Computed values

Q: What does r2SCAN meta-GGA give for AgTe in P2<sub>1</sub>/c, monoclinic?
A: The ρ<sub>calc</sub> is 7.19 g/cm3, the energy relative to the most stable decomposition products is 44 meV per atom and the cohesive energy is 2.60 eV atom⁻¹.
When AgTe (empressite, Pnma) is measured, the density is 7.51 g/cm³ (298 K).

Q: What does DFT (PBEsol) give for CsPoF<sub>5</sub> in P4mm, tetragonal?
A: The ρ<sub>calc</sub> is 4.34 g/cm3.

Task: estimate the DFT (PBEsol) result for Zn<sub>2</sub>Mg<sub>2</sub>La in I4/mmm, tetragonal.
Answer: ρ<sub>calc</sub> 4.74 g/cm3 and N(E<sub>F</sub>) 0.96 per eV per atom

Q: What does r2SCAN meta-GGA give for Fe in Im-3m, cubic (no spin)?
A: The ρ<sub>calc</sub> is 9.14 g/cm3, the cohesive energy is 3.61 eV atom⁻¹ and the N(E<sub>F</sub>) is 2.646 per eV per atom.
When Fe (Im-3m) is measured, the density is 7.9 g/cm³ (99.95% pure) and the cohesive energy is 4.2 eV per atom (sublimation energy).

Q: What does r2SCAN meta-GGA give for AgBr in Cmmm, orthorhombic?
A: The ρ<sub>calc</sub> is 6.48 g/cm3, the energy relative to the most stable decomposition products is 38 meV per atom and the cohesive energy is 2.52 eV atom⁻¹.
As measured, AgBr (Fm-3m) has a cohesive energy of 2.55 eV per atom. As measured, AgBr (cubic, Fm-3m) has a density of 6473 kg/m³ (293 K).

Q: What does r2SCAN+rVV10 give for ZnAu<sub>4</sub>Sr in P-6m2, hexagonal?
A: The ρ<sub>calc</sub> is 12.70 g/cm3, the energy relative to the most stable decomposition products is 62 meV per atom, the cohesive energy is 3.59 eV atom⁻¹ and the N(E<sub>F</sub>) is 0.36 per eV per atom.

Q: What does r2SCAN meta-GGA give for InCuLi<sub>2</sub> in F-43m, cubic?
A: The ρ<sub>calc</sub> is 5.15 g/cm3, the energy relative to the most stable decomposition products is 31 meV per atom, the cohesive energy is 2.60 eV atom⁻¹ and the N(E<sub>F</sub>) is 0.31 per eV per atom.

Q: What does DFT (PBE) give for Tl<sub>2</sub>Pd<sub>3</sub>Se<sub>2</sub> in R-3m, rhombohedral?
A: The ρ<sub>calc</sub> is 9.57 g/cm3, the energy relative to the most stable decomposition products is -16 meV per atom, the cohesive energy is 3.26 eV atom⁻¹ and the N(E<sub>F</sub>) is 0.54 per eV per atom.

Q: What does r2SCAN meta-GGA give for Th5In3 in I4/mcm?
A: The ρ<sub>calc</sub> is 10.08 g/cm3, the cohesive energy is 4.88 eV atom⁻¹ and the N(E<sub>F</sub>) is 0.97 per eV per atom.

Q: What does r2SCAN meta-GGA give for Li<sub>4</sub>BH<sub>4</sub>Cl<sub>3</sub> in Cmc2<sub>1</sub>, orthorhombic?
A: The ρ<sub>calc</sub> is 1.44 g/cm3, the energy relative to the most stable decomposition products is 8 meV per atom and the cohesive energy is 3.36 eV atom⁻¹.

Q: What does r2SCAN meta-GGA give for SnIn<sub>7</sub>Ca in Cmmm, orthorhombic?
A: The ρ<sub>calc</sub> is 6.76 g/cm3, the cohesive energy is 2.63 eV atom⁻¹ and the N(E<sub>F</sub>) is 0.44 per eV per atom.

Q: What does r2SCAN+rVV10 give for In<sub>2</sub>ZnTe<sub>4</sub> in I-42m, tetragonal?
A: The ρ<sub>calc</sub> is 5.69 g/cm3, the energy relative to the most stable decomposition products is -22 meV per atom and the cohesive energy is 2.90 eV atom⁻¹.
In experiments on In2ZnTe4 (defect chalcopyrite, I-4), the density is 5.83 g/cm³.

Task: estimate the r2SCAN+rVV10 result for BeLi<sub>2</sub>F<sub>4</sub> in Pnma, orthorhombic.
Answer: ρ<sub>calc</sub> 2.64 g/cm3, energy relative to the most stable decomposition products -4 meV per atom and cohesive energy 4.88 eV atom⁻¹

Task: estimate the r2SCAN meta-GGA result for Lu<sub>2</sub>O<sub>2</sub>Te in P-3m1, trigonal.
Answer: ρ<sub>calc</sub> 9.49 g/cm3 and cohesive energy 6.40 eV atom⁻¹

Task: estimate the r2SCAN+rVV10 result for Bi<sub>4</sub>HgP<sub>2</sub> in C2/m, monoclinic.
Answer: ρ<sub>calc</sub> 8.74 g/cm3, energy relative to the most stable decomposition products 110 meV per atom, cohesive energy 2.46 eV atom⁻¹ and N(E<sub>F</sub>) 0.06 per eV per atom

Task: estimate the rev-vdW-DF2 result for BaAs<sub>4</sub>O<sub>6</sub>S in P6/mmm, hexagonal.
Answer: ρ<sub>calc</sub> 4.76 g/cm3

Q: What does r2SCAN+rVV10 give for BaNH in I4mm, tetragonal?
A: The ρ<sub>calc</sub> is 4.92 g/cm3, the energy relative to the most stable decomposition products is -82 meV per atom and the cohesive energy is 3.91 eV atom⁻¹.

Q: What does r2SCAN+D4 give for H<sub>3</sub>OGeCl<sub>3</sub> in R3, rhombohedral?
A: The ρ<sub>calc</sub> is 2.04 g/cm3 and the energy relative to the most stable decomposition products is 31 meV per atom.

Q: What does r2SCAN+rVV10 give for K<sub>7</sub>Rb<sub>5</sub>Se<sub>6</sub> in Amm2, orthorhombic?
A: The ρ<sub>calc</sub> is 3.05 g/cm3, the energy relative to the most stable decomposition products is 58 meV per atom and the cohesive energy is 2.73 eV atom⁻¹.

Task: estimate the vdW-DF3-opt2 result for α-MgLiN in F-43m, cubic.
Answer: ρ<sub>calc</sub> 2.45 g/cm3 and energy relative to the most stable decomposition products -69 meV per atom
Measurements on MgLiN (antifluorite type) find a density of 2.41 g/cm³.

Q: What does r2SCAN+rVV10 give for ordered K<sub>0.5</sub>Na<sub>0.5</sub>MgH<sub>3</sub> in Fm-3m, cubic?
A: The ρ<sub>calc</sub> is 1.64 g/cm3, the energy relative to the most stable decomposition products is 13 meV per atom and the cohesive energy is 2.30 eV atom⁻¹.

Q: What does r2SCAN meta-GGA give for PbBrCl in P4/nmm?
A: The ρ<sub>calc</sub> is 6.34 g/cm3 and the energy relative to the most stable decomposition products is 42 meV per atom.

Task: estimate the r2SCAN meta-GGA result for Pa<sub>2</sub>BiO<sub>2</sub> in I4/mmm, tetragonal.
Answer: ρ<sub>calc</sub> 11.68 g/cm3, energy relative to the most stable decomposition products -16 meV per atom, cohesive energy 6.61 eV atom⁻¹ and N(E<sub>F</sub>) 0.87 per eV per atom

Task: estimate the r2SCAN meta-GGA result for SrLuPt2P2 in P-3m1.
Answer: ρ<sub>calc</sub> 9.87 g/cm3, energy relative to the most stable decomposition products -12 meV per atom, cohesive energy 5.39 eV atom⁻¹ and N(E<sub>F</sub>) 0.17 per eV per atom

Q: What does r2SCAN meta-GGA give for monoclinic CsCaTaO4 in P2_1/m?
A: The ρ<sub>calc</sub> is 6.17 g/cm3, the energy relative to the most stable decomposition products is 48 meV per atom and the cohesive energy is 6.11 eV atom⁻¹.

Task: estimate the r2SCAN meta-GGA result for ZnPtPdLi in F-43m, cubic.
Answer: ρ<sub>calc</sub> 11.60 g/cm3, cohesive energy 3.83 eV atom⁻¹ and N(E<sub>F</sub>) 0.172 per eV per atom

Q: What does r2SCAN+rVV10 give for Mg2PdIn2 in I4/mmm?
A: The ρ<sub>calc</sub> is 6.35 g/cm3, the energy relative to the most stable decomposition products is 35 meV per atom, the cohesive energy is 3.03 eV atom⁻¹ and the N(E<sub>F</sub>) is 0.31 per eV per atom.

Task: estimate the r2SCAN meta-GGA result for V4MoO13 in Pm.
Answer: ρ<sub>calc</sub> 3.61 g/cm3, energy relative to the most stable decomposition products 20 meV per atom and cohesive energy 5.77 eV atom⁻¹

Task: estimate the r2SCAN+rVV10 result for CrK<sub>2</sub>As in Cmcm, orthorhombic.
Answer: ρ<sub>calc</sub> 2.88 g/cm3, energy relative to the most stable decomposition products 110 meV per atom and cohesive energy 2.44 eV atom⁻¹

Q: What does r2SCAN meta-GGA give for Ta<sub>4</sub>KO<sub>9</sub>F<sub>3</sub> in P2<sub>1</sub>3, cubic?
A: The ρ<sub>calc</sub> is 5.42 g/cm3, the energy relative to the most stable decomposition products is 23 meV per atom and the cohesive energy is 6.76 eV atom⁻¹.

Q: What does r2SCAN+D4 give for Nb<sub>2</sub>NClF<sub>6</sub> in Pma2, orthorhombic?
A: The ρ<sub>calc</sub> is 3.40 g/cm3.

Q: What does DFT (PBE) give for K2Au in I4/mmm?
A: The ρ<sub>calc</sub> is 3.50 g/cm3, the energy relative to the most stable decomposition products is 8 meV per atom, the cohesive energy is 1.79 eV atom⁻¹ and the N(E<sub>F</sub>) is 0.53 per eV per atom.